Calculated properties

amorphous SiO2 with 4.1 OH per nm², reaction OH* + nPrCOOH → C4H7O2* + H2O (nPrCOOH = butanoic acid), 1.45 nm² cell by HSE06-D3(BJ)//r2SCAN+rVV10 (remark: r2SCAN+rVV10 missed its lab check on barriers; one patch of a glass that a learned potential made; the slab has a lower form) → activation barrier (from the adsorbed state) 1.14 eV, transition-state energy (relative to the separated reactants) -0.22 eV
H-covered Si(001)-2×1, strained by +3.0% in its plane, reaction Si2H6(g) + H* → SiH3* + SiH4(g) (exchange with a surface group; the molecule's Si atom gives one of its own H atoms to the leaving group, and takes the surface's) at a surface Si atom, A = 2.51 nm² per surface cell by ωB97M-V//r2SCAN+rVV10 (remark: not checked against measurements) → activation barrier (from the adsorbed state) 1.87 eV, transition-state energy (relative to the separated reactants) 1.35 eV, reverse barrier (from the adsorbed products) 1.97 eV, overall barrier (largest rise from any state to a later one, desorption included) 1.87 eV